Calculated properties

r2SCAN+D3(BJ)-ATM predicts that NaAgTiF6 (P312) (remark: doubtful) has a reciprocal of the direction-averaged inverse hole effective mass of 8.236 m0.

r2SCAN+D3(BJ)-ATM predicts that Br₂Cs₂I₄S (I4/mmm, No. 139) (remark: doubtful) has a reciprocal of the direction-averaged inverse hole effective mass of 0.741 m0.

TASK predicts that Al₄As₂NP (I-4, No. 82) (remark: doubtful) has a reciprocal of the direction-averaged inverse hole effective mass of 1.569 m0.

SCAN+rVV10 gives LaScO2Te (I4mm) a reciprocal of the direction-averaged inverse hole effective mass of 0.487 m0.

r2SCAN+D3(BJ) predicts that AsF₄O₄P₃ (P1, No. 1) (remark: doubtful: it relaxed to a cell whose proportions differ from the given one's by over 8%) has a reciprocal of the direction-averaged inverse hole effective mass of 1.853 m0, a highest zone-center phonon frequency of the computed cell of 930.6 cm^-1 and an AsOF–POF mixing energy (Cc endmembers as reference) of -3.673 meV/atom.

r2SCAN meta-GGA predicts that FrLuO₂ (P6₃/mmc, No. 194) has a reciprocal of the direction-averaged inverse hole effective mass of 0.924 m0.

DFT-LDA gives scheelite-type calcium molybdenum oxide (I4₁/a, No. 88) (remark: doubtful) a reciprocal of the direction-averaged inverse hole effective mass of 2.007 m0.

DFT (PBEsol) predicts that InP₂Rb₃ (Ibam, No. 72) has a reciprocal of the direction-averaged inverse hole effective mass of 1.435 m0, a Voigt–Reuss–Hill shear modulus of 9.74 GPa, a Young's modulus (Voigt–Reuss–Hill average) of 24.77 GPa, a Voigt-Reuss-Hill Poisson ratio ν_VRH of 0.271 and a polycrystalline longitudinal elastic wave velocity vl of 2.953 km s⁻¹.

DFT (PBEsol) predicts that Al3B2P5 (R3m) has a reciprocal of the direction-averaged inverse hole effective mass of 0.347 m0, a Voigt–Reuss–Hill shear modulus of 60.12 GPa, a Young's modulus (Voigt–Reuss–Hill average) of 150.7 GPa, a c11 of 176.6 GPa and a c12 of 51.13 GPa.

DFT (PBEsol) gives Ba2BiI (R-3m) a reciprocal of the direction-averaged inverse hole effective mass of 0.449 m0, a Voigt–Reuss–Hill shear modulus of 12.10 GPa, a Young's modulus (Voigt–Reuss–Hill average) of 30.56 GPa, a c11 of 41.34 GPa and a c12 of 13.51 GPa.

r2SCAN meta-GGA predicts that Al₅N₆Sc (P3m1, No. 156) has a reciprocal of the direction-averaged inverse hole effective mass of 1.441 m0.

HLE17 predicts that Cu₃NaSe₂ (P-3m1, No. 164) has a reciprocal of the direction-averaged inverse hole effective mass of 0.829 m0.